First-principles data

| Formula | Space group | System | experimental value | Theory | Remark | Result |
|---|---|---|---|---|---|---|
| Mo(N(CH3)2) on the Si-terminated Mo3Si(110) surface | - | - | - | rev-vdW-DF2 | - | shortest adsorbate-surface Mo-Mo bond length 2.33 Å; closest Mo(ads)–Si(surf) contact 2.58 Å; closest N(ads)–Si(surf) contact 1.90 Å; intra-adsorbate Mo–N bond length 2.23 Å; intra-adsorbate C–N bond length 1.48 Å |
| amorphous SiO2 surface with an OH density of 4.1 nm⁻² | - | reaction O-H* + Hf(NMe2)4 → O-Hf(NMe2)3* + HNMe2 (Hf(NMe2)4 = tetrakis(dimethylamido)hafnium) at a full inhibitor layer of butyltrihydroxysilane (bound by Si(nBu)(OH)3 + H* → SiC4H11O2* + H2O; 2.8 per nm²), less one molecule per cell,, 1.45 nm² surface unit cell, gas-phase pressure of 10 Pa | - | transition-state theory on rev-vdW-DF2//r2SCAN+rVV10 | not checked against measurements; one patch of a glass that a learned potential made; the slab has a lower form; with estimated vibrations | EA (Arrhenius) for volatile product desorption at 250 °C 0.53 eV; decadic logarithm of the rate constant for release of the gaseous product from the surface in s⁻¹ at 250 °C 11.7 |
| gas-phase dissociative electron attachment e⁻ + BEt → B + C2H5⁻ | - | - | - | ωB97M-V//ωB97X-D3(BJ) | not checked against measurements | thermochemical threshold Eth(0 K) 4.08 eV |
| Si + Y system (two neutral atoms in free space) | - | pair energy minus the sum of the isolated-atom energies, lowest state found | - | scalar-relativistic ωB97M-V | not checked against measurements | pair potential V(r) at r = 1.8 Å 2.503 eV; pair potential V(r) at r = 2 Å -0.196 eV; pair potential V(r) at r = 2.2 Å -1.255 eV |
| adsorbed CH3CH2CH2C on Al/Rh-terminated RhAl(110) | - | - | - | r2SCAN+rVV10//rev-vdW-DF2 | the same calculation in rev-vdW-DF2 missed its lab check | formation energy w.r.t. CH4(g) + H2(g) 3.64 eV |
| AlN(10-10), with one NH2 on each top Al and one H on each top N, after adsorbing 8.6 HF per nm² | - | 0.93 nm² cell | - | r2SCAN+rVV10 | a rebuilt layer, which a real surface needn't reach | mean Bader charge before the modification, lifted surface Al bonded to 3 F of the added atoms 2.51 e; mean Bader charge on the modified surface, lifted Al bonded to 3 added F 2.60 e |
| CuCl + CH3OH → CuH(CH3O)Cl (gas phase, oxidative addition) | - | - | - | CCSD(T)//ωB97X-D3(BJ) | the same calculation in ωB97M-V missed its lab check on transition metals' reaction enthalpies; a large T1 diagnostic; a species has a lower, rearranged form; a species is a high-lying triplet, not what would really form | enthalpy of reaction at 298 K 232.6 kJ/mol |
| amorphous InGaZnO4 (cooled at 270 K/ps) | - | Zn atom (bonded to 4 O; 3.52 Å from the defect) at interstitial H (charge -1; as H on metal; nearest metals Zn at 1.6 Å, In at 1.9 Å, Zn at 2.9 Å, In at 3.1 Å and Ga at 3.2 Å) | - | HSE06 on r2SCAN geometries | such values missed their lab check; a learned potential made the glass; usually not the lowest form at this charge | ⁶⁷Zn quadrupolar coupling constant C_Q 12.7 MHz |
| polar orthorhombic (Pca21) HfO2 with La on 6.25% of the cation sites, Y on 6.25% of the cation sites and compensating vacancies on 3.12% of the O sites | - | stress-free, one quasi-random Hf28La2Y2O62 cell, single domain, axis 1 the long one and 3 along the polarization as counted from fluorite | - | r2SCAN+rVV10 | not checked against measurements | elastic constant C11 362 GPa; elastic constant C22 384 GPa; elastic constant C33 387 GPa; elastic constant C23 136 GPa; elastic constant C13 122 GPa; elastic constant C12 150 GPa |
| originally bare MgO(100) in which 5.7 O per nm² were replaced by 2 Br apiece | - | surface unit cell of 1.41 nm² | - | r2SCAN+rVV10 | a rebuilt layer, which a real surface needn't reach; from a provisional projection | avg. ICOHP (Mg–O back bonds, intact), before modification, surface Mg binding 1 added Br -1.39 eV; mean ICOHP of remaining magnesium–oxygen back bonds after the modification at surface Mg attached to 1 added Br -1.48 eV |
| gaseous WOCl4(PMe3) | - | name: tetrachlorooxo(trimethylphosphine)tungsten | - | binary-encounter-Bethe (BEB) theory on Hartree-Fock orbitals with an ωB97M-V threshold | not checked against measurements; Hartree-Fock's electronic state may differ from DFT's | 10 eV total electron ionisation (EI) cross-section 0.0510 Å²; 12 eV total electron ionisation (EI) cross-section 0.496 Å²; 15 eV total electron ionisation (EI) cross-section 2.92 Å²; 20 eV total electron ionisation (EI) cross-section 9.25 Å²; 30 eV total electron ionisation (EI) cross-section 18.6 Å²; 50 eV total electron ionisation (EI) cross-section 26.6 Å² |
| 4H-SiC | P63mc | Be on C's site, on the 2a site with 4 Si neighbours at a mean 1.89 Å | SiC (phase not stated): defect level above the valence band 0.42 eV (for Be, Hall mobility, acceptor, one of two levels of double acceptor, simplified analysis, Hall measurements) | G₀W₀@r2SCAN + r2SCAN relaxation energies | the host's gap may be too narrow; not converged with the cell's size; not checked against measurements | (−1/−2) level relative to the valence band maximum 2.44 eV |